Calculated properties

gaseous AlH2(OMe), name: dihydrido(methoxo)aluminium by binary-encounter-Bethe (BEB) theory on G0W0 levels//ωB97X-D3(BJ) (remark: not checked against measurements) → total electron-impact ionization cross section at 12 eV 0.186 Å², total electron-impact ionization cross section at 15 eV 1.11 Å², total electron-impact ionization cross section at 20 eV 3.11 Å², total electron-impact ionization cross section at 30 eV 5.89 Å², total electron-impact ionization cross section at 50 eV 8.06 Å², total electron-impact ionization cross section at 70 eV 8.49 Å²
gaseous In(O2CH)3, name: tris(formato)indium by binary-encounter-Bethe (BEB) theory on G0W0 levels//ωB97X-D3(BJ) (remark: not checked against measurements) → total electron-impact ionization cross section at 12 eV 0.0391 Å², total electron-impact ionization cross section at 15 eV 1.29 Å², total electron-impact ionization cross section at 20 eV 4.36 Å², total electron-impact ionization cross section at 30 eV 9.94 Å², total electron-impact ionization cross section at 50 eV 15.9 Å², total electron-impact ionization cross section at 70 eV 18.0 Å²